a pair of neutral Cs and Pb atoms in vacuum (lowest-lying state found, central collision (b = 0), energy in the centre-of-mass frame) was studied in scalar-relativistic LDA (remark: not checked against measurements), where its r_min(E = 300 eV) equals 1.059 Å, its r_min(E = 1000 eV) equals 0.792 Å and its r_min(E = 3000 eV) equals 0.580 Å.
a pair of neutral Cl and Ca atoms in vacuum (lowest-lying state found, central collision (b = 0), energy in the centre-of-mass frame) was studied in scalar-relativistic PBE0 (remark: not checked against measurements), where its r_min(E = 1000 eV) equals 0.4582 Å and its r_min(E = 3000 eV) equals 0.2972 Å.
a pair of neutral Br and Ba atoms in vacuum (lowest-lying state found, central collision (b = 0), energy in the centre-of-mass frame) was studied in scalar-relativistic ωB97M-V (remark: not checked against measurements), where its r_min(E = 1000 eV) equals 0.691 Å and its r_min(E = 3000 eV) equals 0.4852 Å.
a pair of neutral N and Rb atoms in vacuum (lowest-lying state found, central collision (b = 0), energy in the centre-of-mass frame) was studied in scalar-relativistic CCSD(T) (remark: not checked against measurements), where its r_min(E = 1000 eV) equals 0.4081 Å and its r_min(E = 3000 eV) equals 0.2602 Å.